GGA-PBE predicts that Ba2LaNbO6 (C2/m) (-2.4% biaxial strain in the (001) plane) has a calculated energy gap of 2.98 eV.
DFT-LDA predicts that hexagonal Cu2Ge (P6_3/mmc) (at 6 GPa) has a calculated energy gap of 0.00 eV.
DFT-LDA gives tetragonal HfO2 a calculated energy gap of 4.47 eV. When HfO2 (phase not stated) is measured, the band gap is 5.5 eV (bulk).
PBE0@PBE gives monoclinic KH2PO3S (Cm) a calculated energy gap of 6.76 eV.
r2SCAN meta-GGA predicts that rhombohedral Sr2Hg4TlIn (R-3m) has a calculated energy gap of 0.00 eV.
GGA-PBEsol predicts that orthorhombic ZnZrN2 (Ima2) has a calculated energy gap of 0.84 eV.
HSE06@PBE predicts that α-MoTe2 (-1% uniaxial strain along [11-20]) has a calculated energy gap of 1.14 eV. As measured, unstrained MoTe2 (P63/mmc) has a band gap of 1.0 eV (indirect, bulk).
GGA-PBEsol gives BiSbTe3 (Cc) a calculated energy gap of 0.00 eV.
GLLB-SC gives a sheet of Ge2NI a calculated energy gap of 1.52 eV.
GGA-PBE gives monoclinic ordered In0.5Al0.5N (Cm) a calculated energy gap of 1.09 eV. As measured, In0.5Al0.5N (alloy, wurtzite, P63mc) has an optical gap of 2.56 eV (film, sputtered on sapphire, degenerate n-type 10^20-10^21 cm-3, Burstein-Moss shifted).
DFT-LDA gives TiSi3Ge4 (P-43m) a calculated energy gap of 0.16 eV.
DFT-LDA gives a sheet of BiCl3 (+0.8% uniaxial strain in its plane, at right angles to a shortest lattice vector) a calculated energy gap of 3.31 eV.
GGA-PBEsol predicts that monoclinic RuPtNi2Ge4 (Pm) (-0.75% biaxial strain in the (010) plane) has a calculated energy gap of 0.00 eV.
GGA-PBEsol gives tetragonal BiAsS4 (I4_1/a) a calculated energy gap of 0.19 eV.
r2SCAN meta-GGA predicts that Bi2Os2O7 pyrochlore (-0.75% biaxial strain in the (001) plane) has a calculated energy gap of 0.00 eV.
HSE06@PBE gives cubic NaH (Fm-3m) a calculated energy gap of 4.85 eV.
r²SCANh gives rhombohedral Cd2Zn3S3Se2 (R3m) (-1.5% uniaxial strain along [0001]) a calculated energy gap of 2.42 eV.
HSE03 predicts that orthorhombic NaLiO8Cl2 (Amm2) (+2.4% biaxial strain in the (100) plane, other dimensions held) has a calculated energy gap of 7.00 eV.
PBE+D3(BJ) gives orthorhombic Ag5InSn2 (Pmm2) (at 2 GPa) a calculated energy gap of 0.00 eV.
r2SCAN meta-GGA predicts that KFeSSe (Cc) (+3.6% biaxial strain in the (001) plane) (remark: not the ground state) has a calculated energy gap of 0.00 eV.
PBE0@PBE gives NaLiNb2O6 (R3) (at 4.5 GPa) a calculated energy gap of 5.82 eV.
HSE06 hybrid DFT predicts that wurtzite InSb has a calculated energy gap of 0.23 eV. Experiment gives InSb (zincblende, F-43m) a band gap of 0.18 eV (298 K).
GGA-PBEsol predicts that beta-Si3N4 (P6_3/m) (started as P63) has a calculated energy gap of 4.17 eV. In the lab, Si3N4 (amorphous) shows a band gap of 5.0 eV (stoichiometric).
GGA-PBE predicts that rhombohedral YScInAlO6 (R3) (+3% uniaxial strain along [1-100]) has a calculated energy gap of 3.49 eV.